Computed values

We ran HSE on the (101̄0) surface plane of Ta₅Mo [P3̄m1] (12.0 Å thin film) and found that its calculated band gap is 0.00 eV.
When the (001) surface plane of BaIr₂ [P4₃32] (8.4 Å thin film) is calculated with HSE, the calculated band gap is 0.00 eV.
When the (010) surface plane of Sr₂SiO₄ (strontium orthosilicate) [Fddd] (7.6 Å thin film) is calculated with HSE, the calculated band gap is 3.57 eV.
We ran GGA-PBEsol on the (101̄0) surface plane of Ti₅Ni₇ [P3̄m1] (12.4 Å thin film) and found that its calculated band gap is 0.00 eV.
We ran GGA-PBEsol on the (110) surface plane of Y₂ZnIn [Fm3̄m] (10.3 Å thin film) and found that its calculated band gap is 0.00 eV.
When CoPt₄Ni [P4/mmm] is calculated with PBEsol+DMFT, the calculated band gap is 0.00 eV.
When the (110) surface of Ti3Ir [Fm-3m] (4.4 Å film) is calculated with r²SCAN, the calculated band gap is 0.00 eV. In experiments on bulk Ti3Ir (A15, Pm-3n), the band gap is 0 eV (a metal, no gap).
We ran HSE on GdPd₂Ge₂ [Fmmm] and found that its calculated band gap is 0.00 eV.
We ran GGA-PBEsol on the (112̄0) surface plane of Ru₂Ir₂Co [R3m] (6.7 Å thin film) and found that its calculated band gap is 0.00 eV.
When the (001) surface plane of FeAs₄ [C2/m] (9.3 Å thin film) is calculated with HSE12s, the calculated band gap is 0.00 eV.
We ran HSE on the (0001) surface plane of Pt₂Ga₂Al [P3̄m1] (10.3 Å thin film) and found that its calculated band gap is 0.00 eV.
When the (100) surface plane of W₄Mo₄Cr [Fmmm] (8.8 Å thin film) is calculated with HSE, the calculated band gap is 0.00 eV.
We ran PBEsol+DMFT on the (100) surface plane of YTiGe [I4/mmm] (4.0 Å thin film) and found that its calculated band gap is 0.00 eV.
When NaAgAlBS4 [C2] is calculated with DSH, the calculated band gap is 4.12 eV.
We ran HSE12s on the (112̄0) surface plane of PdNiIn₃ [P3̄m1] (8.9 Å thin film) and found that its calculated band gap is 0.00 eV.
We ran vdW-DF-C09 on the (001) surface plane of ZnVO₃ [P1̄] (5.0 Å thin film) (remark: doubtful: the gap is so narrow that the bands may be crossed or inverted) and found that its calculated band gap is 0.13 eV.
When BaSrAs4F16 [C2/m] is calculated with r2SCAN+D3(BJ), the calculated band gap is 5.35 eV.
We ran r2SCAN+SOC on the (110) surface plane of Cd₂SSe [I4₁/amd] (5.9 Å thin film) and found that its calculated band gap is 0.00 eV.
We ran GGA-PBEsol on Pd2CoNiGe2 [P-4m2] and found that its calculated band gap is 0.00 eV.
When the (101) surface plane of LaAgF₄ [P4/mmm] (6.6 Å thin film) is calculated with HSE, the calculated band gap is 4.93 eV.
We ran HSE on a thin film exposing the (101̄0) face of Mg₅Cu (film thickness ca. 9 Å, Miller–Bravais indices {11-20} in the hexagonal parent, Zn substitution at the outermost Mg positions) and found that its calculated band gap is 0.00 eV.
We ran HSE on Cd₂CoAs₂O₈ [P1̄] and found that its calculated band gap is 2.62 eV.
We ran HSE on Mg₂La₂Sb₂N [I4/mmm] and found that its calculated band gap is 0.00 eV.
We ran HSEsol on a thin film exposing the (112̄0) face of Ti₂O₃ (titanium(III) oxide) (thickness ≈ 8 Å, S substituted for the outermost O) and found that its calculated band gap is 0.00 eV.
We ran HSE on LaAlPb₂ [P3̄m1] and found that its calculated band gap is 0.00 eV.
When the (001) surface plane of pyroxene-type BiGaO₃ (14.9 Å thin film) is calculated with HISS, the calculated band gap is 3.55 eV.
We ran HSE on a thin film exposing the (010) face of In₅P₄Sb (≈11-Å-thick layer, film plane {110} in the underlying cubic frame) and found that its calculated band gap is 1.01 eV.
We ran HSE on the (10-10) surface of KAg2 [P63/mmc] (9.9 Å film) and found that its calculated band gap is 0.00 eV.
When the (100) surface plane of BaAuIn₂Ge [I4mm] (4.7 Å thin film) is calculated with r²SCAN, the calculated band gap is 0.00 eV.
We ran GGA-PBEsol on the (110) surface plane of TaVW₄ [P4/mmm] (8.9 Å thin film) and found that its calculated band gap is 0.00 eV.
We ran HSE06+D3(BJ) on a 2D form of Mo₃Re₂S₁₀ [Cm] (1 monolayer) and found that its calculated band gap is 0.62 eV.
We ran SCAN+rVV10 on HfZrS [Imm2] and found that its calculated band gap is 0.00 eV.